Simulation summary

[BLYP] Ba2PtCuSb2 in P-6m2, Ge dopant on a Sb site (next to 3 Pt), 1 in 8 (remark: doubtful: it includes the strain energy of another functional's geometry): energy of substitution = 0.54 eV
[r2SCAN] Mg2Cd2S3Se in P3m1, I dopant on a S site (site 2 of 3), 1 in 12: energy of substitution = 2.39 eV
[optPBE-vdW] ZrFeZn4 in F-43m, Ni substituting for Fe, 1 in 4: energy of substitution = 0.26 eV
[LDA] Ag2FeSiS4 in Pc, Bi substituting for Si, 1 in 4 (remark: doubtful: it includes the strain energy of another functional's geometry): energy of substitution = 1.92 eV
[r2SCAN] V8W in I4/mmm, Mn dopant on a vanadium site (14-fold site), 1 in 24: energy of substitution = -0.21 eV
[BEEF-vdW] V2Ir3Al in P4/mmm, In dopant on an Al site, 1 in 4: energy of substitution = 2.49 eV
[LDA] Na5InS4 in P21/m, Sn substituting for In, 1 in 4 (remark: doubtful: it includes the strain energy of another functional's geometry): energy of substitution = 1.22 eV
[HSE06] BaLaO in P4/nmm, Se dopant on an O site, 1 in 8 (remark: doubtful: a reported test of magnetic order or of stability may not show what is said of it): energy of substitution = 1.88 eV
[r2SCAN+rVV10] NbNi14Zn in P4/mmm, Ru dopant on a Ni site (site 4 of 5), 1 in 28: energy of substitution = 0.55 eV
[WC] Cs5Nb2S4Cl9 in Immm, V substituting for Nb, 1 in 4 (remark: doubtful: it includes the strain energy of another functional's geometry): energy of substitution = 1.29 eV
[r2SCAN] 1T-TiSe2 in P-3m1, Mg dopant on a Ti site, 1 in 9 (remark: doubtful: it includes the strain energy of another functional's geometry): energy of substitution = 2.17 eV
[HSE06] chalcopyrite CuAlSe2, Br dopant on a Se site, 1 in 16 (remark: doubtful: it includes the strain energy of another functional's geometry): energy of substitution = 2.42 eV
[PBEsol] Ba2Zn2Al in C2/m, Mg dopant on a Zn site (9-fold site), 1 in 12: energy of substitution = 0.46 eV
[r2SCAN] LaY2Ni9 in C2/m, Co dopant on a Ni site (site 3 of 3), 1 in 27 (remark: doubtful: the cells may be in different spin or electronic states, so their differences needn't come from the stated change): energy of substitution = 0.25 eV
[HSE06] Ca2Pt4Al3Si in P-4m2, Ga dopant on an Al site (5-fold site), 1 in 12: energy of substitution = 0.32 eV
[BLYP] Hf2Ge3SiN8 in Cm, In dopant on a Ge site (3-fold site), 1 in 6 (remark: doubtful: it includes the strain energy of another functional's geometry): energy of substitution = 1.09 eV
[BEEF-vdW] tetragonal scheelite BiVO4, Ag dopant on a Bi site, 1 in 4: energy of substitution = 5.01 eV
[MACE-MPA-0 (machine-learned potential)] famatinite Cu3SbS4 in I-42m, Zr substituting for Sb, 1 in 4: energy of substitution = -3.62 eV
[r2SCAN+rVV10] monoclinic fergusonite LuNbO4, Pt dopant on a Lu site, 1 in 4: energy of substitution = 11.43 eV
[HSE06] BaSb2B2O7 in R32, Zn dopant on a B site, 1 in 6 (remark: doubtful: the cell isn't fully relaxed): energy of substitution = 4.79 eV
[PET-OMat-S (machine-learned potential)] Hg10SSeTe8 in P1, P dopant on a Te site (site 7 of 8), 1 in 16: energy of substitution = 0.88 eV
[BEEF-vdW] MoNiAl10 in R-3, Co substituting for Ni, 1 in 4 (remark: doubtful: it includes the strain energy of another functional's geometry): energy of substitution = -0.14 eV
[r2SCAN] AgNCO in R-3, In dopant on an Ag site, 1 in 6: energy of substitution = -0.03 eV
[r2SCAN] La2Ru3Co in R-3m, Ba dopant on a La site, 1 in 8: energy of substitution = 1.91 eV